Eu2GeB2O8 [Pbcn] was studied in r2SCAN, where its magnetisation equals 0.99 T.